{"formula": "HfNbN2", "sg": "P-6m2", "case": "(1+1) SL", "xc": "PET-OMat-S (machine-learned potential)", "Debye temperature derived from elastic moduli [K]": 544.6}
{"formula": "LaTeF", "sg": "P-6m2", "xc": "PBEsol", "Debye temperature derived from elastic moduli [K]": 284.4}
{"formula": "In5N3As2", "sg": "C2", "xc": "PBEsol", "Debye temperature derived from elastic moduli [K]": 295.1}
{"formula": "V4CN3", "sg": "Cmm2", "xc": "PBEsol", "Debye temperature derived from elastic moduli [K]": 1003}